Simulation summary

Q: What does DFT (PBE) give for monoclinic Sn<sub>2</sub>Ge<sub>3</sub>SiN<sub>8</sub> in Cm (remark: doubtful: it includes the strain energy of another functional's geometry)?
A: The formation energy per atom is 0.05 eV per atom.

Q: What does HSE06 hybrid DFT give for hexagonal MoSeTe in P-6m2 (uniaxial strain ∥ [1-100]: +2.25%, transverse dimensions constant)?
A: The calculated band-gap energy is 0.79 eV.

Task: estimate the DFT (PBEsol) result for MnCoTe2 in Pmma (-3% biaxial strain in the (001) plane).
Answer: cell length a 5.126 Å, cell parameter along the b axis 3.769 Å, lattice constant c 7.043 Å, density 9.008 g/cm3, ⟨d<sub>NN</sub>⟩ 2.564 Å and shortest Te–neighbor distance in the first coordination shell 2.562 Å

Task: estimate the rigid-ion Morse (force field) result for trigonal Cu<sub>2</sub>ZnSnO<sub>4</sub> in P-3m1.
Answer: volume per atom 13.2 Å3/atom

Q: What does DFT (PBE) give for a two-dimensional crystal of NbWSe<sub>4</sub>?
A: The E<sub>vac</sub> − E<sub>F</sub> is 5.33 eV.

Task: estimate the DFT (PBE) result for Zn5S2Se3 in I-4m2 (+1% biaxial strain in the (100) plane).
Answer: volume per atom 22.5 Å3/atom

Q: What does r2SCAN meta-GGA give for NaTaS3 in R3m (at 2 GPa) (remark: doubtful)?
A: The ⟨d<sub>NN</sub>⟩ is 2.428 Å.

Q: What does GLLB-SC give for monoclinic TaVO<sub>5</sub> in P2/m ((001)-plane biaxial strain: +3%, cell clamped out of plane)?
A: The calculated band-gap energy is 1.86 eV.

Task: estimate the LAK result for MoAg in Cmmm (+2% uniaxial strain along [001], other dimensions held) (remark: doubtful).
Answer: average electron speed at the Fermi level 5.226 10⁵ m/s

Task: estimate the DFT (PBEsol) result for tetragonal YTiGe in P4/nmm ((001) in-plane biaxial strain of +1.2%).
Answer: lattice strain Δd/d<sub>0</sub> of the (001) planes -0.771 %

Task: estimate the DFT (PBE) result for rhombohedral WTi<sub>4</sub>C<sub>5</sub> in R-3m (+3.6% [0001] uniaxial strain).
Answer: DOS within ~0.2 eV of E<sub>F</sub> 0.217 states/eV per atom, elastic strain energy 17.92 meV atom⁻¹ and uniaxial stress (+ tensile, − compressive) 15.73 GPa

Task: estimate the DFT (PBEsol) result for InGaPSb in Pm.
Answer: cell length a 5.995 Å, cell parameter along the b axis 4.219 Å, lattice constant c 8.479 Å, density 5.223 g/cm3, ⟨d<sub>NN</sub>⟩ 2.506 Å and conventional unit cell angle β 90.07 deg

Task: estimate the DFT (PBE) result for tetragonal tantalum monophosphide (TaP) in I4<sub>1</sub>md (using the TaAs cell parameters).
Answer: elastic modulus C<sub>44</sub> 92.73 GPa, ν (Hill average) 0.206, aggregate compressional wave velocity V<sub>P</sub> 5.001 km/s, polycrystalline transverse sound velocity 3.044 km/s and Debye temperature from elastic constants 384.6 K

Task: estimate the PET-OMat-S (machine-learned potential) result for Cd3In in I4/mmm (at 8 GPa).
Answer: volume per atom 20.6 Å3/atom

Q: What does r2SCAN meta-GGA give for tetragonal LaBiAl<sub>2</sub>O<sub>6</sub> in I-42m (-1% [001] uniaxial strain)?
A: The mean transverse strain ε<sub>trans</sub> is 0.319 %.

Task: estimate the DFT (PBEsol) result for triclinic La<sub>4</sub>LuSc<sub>3</sub>O<sub>12</sub> in P-1.
Answer: volume per atom 13.4 Å3/atom

Task: estimate the DFT-LDA result for tetragonal silver antimony diselenide (AgSbSe<sub>2</sub>) in P4/mmm (-0.75% [110] uniaxial strain).
Answer: volume per atom 22.6 Å3/atom

Q: What does r2SCAN meta-GGA give for monoclinic MgCdZn<sub>2</sub>O<sub>4</sub> in C2 (atomic ordering with Amm2 symmetry)?
A: The calculated band-gap energy is 1.15 eV.

Q: What does DFT (PBEsol) give for monoclinic PdPt<sub>2</sub>Co<sub>3</sub>O<sub>6</sub> in C2/m ((001) in-plane biaxial strain of -2.4%)?
A: The DOS within ~0.4 eV of E<sub>F</sub> is 0.275 states/eV per atom, the elastic strain energy is 17.41 meV atom⁻¹ and the average in-plane stress (tensile positive) is -11.59 GPa.

Q: What does Stillinger-Weber (force field) give for CdZn2S3 in P3m1?
A: The volume per atom is 21.4 Å3/atom.

Q: What does DFT (PBEsol) give for rhombohedral Y<sub>2</sub>Al<sub>5</sub>N<sub>7</sub> in R-3m (using the Y<sub>2</sub>Sc<sub>5</sub>N<sub>7</sub> cell parameters)?
A: The electron band mass is 0.44 mₑ.

Task: estimate the MS2 result for hexagonal CuZn<sub>4</sub>As<sub>3</sub> in P-6m2.
Answer: DOS within ~0.2 eV of E<sub>F</sub> 0.279 states/eV per atom

Q: What does DFT (PBE) give for tetragonal La<sub>2</sub>Sc<sub>2</sub>SnSi in I4mm ((001)-plane biaxial strain: +1%, cell clamped out of plane)?
A: The DOS within ~0.2 eV of E<sub>F</sub> is 1.416 states/eV per atom, the elastic strain energy is 2.399 meV atom⁻¹ and the average in-plane stress (tensile positive) is 1.308 GPa.

Q: What does GFN1-xTB (tight binding) give for kochkarite (PbBi<sub>4</sub>Te<sub>7</sub>) ((0001) in-plane biaxial strain of +1.5%)?
A: The elastic strain energy is 2.094 meV atom⁻¹ and the average in-plane stress (tensile positive) is 0.729 GPa.

Task: estimate the DFT (PBEsol) result for Co2PtNi in Cmmm.
Answer: magnetic moment 1.11 μ_B/atom

Q: What does LAK give for trigonal CoPt<sub>3</sub>Al<sub>6</sub> in P3m1 ((0001) in-plane biaxial strain of +0.8%)?
A: The DOS within ~0.2 eV of E<sub>F</sub> is 0.318 states/eV per atom.

Task: estimate the PET-OMAD-S (machine-learned potential) result for Sc4Co7Ge6 in Im-3m (-0.8% uniaxial strain along [111]).
Answer: elastic strain energy 0.688 meV atom⁻¹ and uniaxial stress (+ tensile, − compressive) -2.024 GPa

Task: estimate the PET-OMat-S (machine-learned potential) result for rhombohedral GeSi<sub>2</sub>C<sub>2</sub> in R3m (remark: doubtful: it includes the strain energy of another functional's geometry).
Answer: formation energy per atom 0.60 eV per atom

Q: What does MACE-MPA-0 (machine-learned potential) give for rhombohedral NaLiTa<sub>2</sub>O<sub>6</sub> in R3?
A: The elastic modulus C<sub>44</sub> is 19.69 GPa, the ν (Hill average) is 0.281, the aggregate compressional wave velocity V<sub>P</sub> is 4.297 km/s, the polycrystalline transverse sound velocity is 2.371 km/s and the Debye temperature from elastic constants is 338.7 K.

Task: estimate the MACE-MPA-0 (machine-learned potential) result for orthorhombic tungsten monoboride (uniaxial strain ∥ [001]: +1.5%, transverse dimensions constant).
Answer: elastic strain energy 4.562 meV atom⁻¹ and uniaxial stress (+ tensile, − compressive) 9.148 GPa

Task: estimate the PET-OMat-S (machine-learned potential) result for tetragonal GeSb<sub>2</sub>S<sub>2</sub>Te<sub>2</sub> in I-4m2 (remark: without LO-TO splitting).
Answer: ω<sub>max</sub>(Γ) 230 cm-1

Task: estimate the rVV10 result for SnGe7O8 in Cm.
Answer: mean distance between the oxygen site and the 3 closest atoms 2.003 Å